C4H8Br2CdO4Pb2 [P-1]
functional: r2SCAN+rVV10
elastic constant (C45): 3.3 GPa
elastic constant (C46): 1.4 GPa
elastic constant (C56): 0.5 GPa

InSb2Se3 [P-3m1]
functional: r2SCAN+rVV10
elastic constant (C11): 77.3 GPa
elastic constant (C12): 43.4 GPa
elastic constant (C13): 21.6 GPa
elastic constant (C33): 25.5 GPa
elastic constant (C44): 8.0 GPa
elastic constant (C14): -3.2 GPa

BaCuP [P6₃/mmc]
functional: DFT-r2SCAN
elastic constant (C11): 125 GPa
elastic constant (C12): 32.8 GPa
elastic constant (C13): 35.8 GPa
elastic constant (C33): 113 GPa
elastic constant (C44): 35.9 GPa

LaAuSb₂ [I4/mmm]
functional: r2SCAN+rVV10
elastic constant (C11): 131 GPa
elastic constant (C12): 53.1 GPa
elastic constant (C13): 53.2 GPa
elastic constant (C33): 97.9 GPa
elastic constant (C44): 35.4 GPa
elastic constant (C66): 47.2 GPa

Sr₂Rh₂Cu₃ [C2/m]
functional: DFT-r2SCAN
elastic constant (C11): 116 GPa
elastic constant (C12): 31.8 GPa
elastic constant (C13): 35.1 GPa
elastic constant (C22): 159 GPa
elastic constant (C23): 77.3 GPa
elastic constant (C33): 130 GPa

Co2ZnGe [Fm-3m]
functional: DFT-r2SCAN
elastic constant (C11): 263 GPa
elastic constant (C12): 149 GPa
elastic constant (C44): 109 GPa

La2MoO4(SeO3)2 [P-1]
functional: DFT-r2SCAN
elastic constant (C24): -7.2 GPa
elastic constant (C25): -2.2 GPa
elastic constant (C26): 9.1 GPa
elastic constant (C34): 3.5 GPa
elastic constant (C35): -8.1 GPa
elastic constant (C36): 2.7 GPa

Ti₄Ta₂Al₃C₃ [C2/c]
functional: DFT-r2SCAN
elastic constant (C44): 139 GPa
elastic constant (C55): 139 GPa
elastic constant (C66): 135 GPa
elastic constant (C15): 0.5 GPa
elastic constant (C25): 0.0 GPa
elastic constant (C35): -0.1 GPa

BaSi₂TeO₈ [C2/m]
functional: DFT-r2SCAN
elastic constant (C46): -15.2 GPa

Ba₂Ag₂Ga [C2/m]
functional: DFT-r2SCAN
elastic constant (C11): 40.8 GPa
elastic constant (C12): 22.8 GPa
elastic constant (C13): 20.2 GPa
elastic constant (C22): 48.6 GPa
elastic constant (C23): 21.3 GPa
elastic constant (C33): 41.4 GPa

TaWTeSe₃ [Pm]
functional: r2SCAN+rVV10
elastic constant (C46): 3.9 GPa

LaYAu [P4/nmm]
functional: DFT-r2SCAN
elastic constant (C11): 81.9 GPa
elastic constant (C12): 30.1 GPa
elastic constant (C13): 48.0 GPa
elastic constant (C33): 110 GPa
elastic constant (C44): 9.4 GPa
elastic constant (C66): 25.3 GPa

Y₂Ir₅B₂ [R3̄m]
functional: DFT-r2SCAN
elastic constant (C11): 394 GPa
elastic constant (C12): 135 GPa
elastic constant (C13): 157 GPa
elastic constant (C33): 393 GPa
elastic constant (C44): 77.4 GPa
elastic constant (C14): 2.2 GPa

mullite-type NdMn₂O₅
functional: r2SCAN+U
elastic constant (C11): 203 GPa
elastic constant (C12): 109 GPa
elastic constant (C13): 117 GPa
elastic constant (C22): 360 GPa
elastic constant (C23): 116 GPa
elastic constant (C33): 330 GPa

C₆H₁₆MgO₈ [P2₁/c]
functional: r2SCAN+rVV10
elastic constant (C44): 10.2 GPa
elastic constant (C55): 6.2 GPa
elastic constant (C66): 3.0 GPa
elastic constant (C15): 0.1 GPa
elastic constant (C25): -0.3 GPa
elastic constant (C35): 13.5 GPa

Ba₅Zr₂N₆ [P1̄]
functional: DFT-r2SCAN
elastic constant (C24): -6.4 GPa
elastic constant (C25): -3.4 GPa
elastic constant (C26): -4.0 GPa
elastic constant (C34): -2.9 GPa
elastic constant (C35): -0.6 GPa
elastic constant (C36): 5.8 GPa